Crystal  Symmetry  Theory  κC/(κP + κC) at 300 K (phonon BTE, HSE06) [%]  Lattice thermal conductivity anisotropy ratio κ_max/κ_min at 300 K (BTE, HSE06)  HSE06 lattice thermal conductivity along the least conductive direction at 300 K [W/m·K]  Average phonon broadening relative to mode frequency at 300 K from the BTE with the HSE06 hybrid functional [%]  Mean phonon thermal conductivity at 300 K from Boltzmann transport with the HSE06 hybrid functional [W/m·K]
InCa2SbN4  Pmn21  Boltzmann equation in the hybrid HSE06  1.03  1.85  12.6  0.91  18.56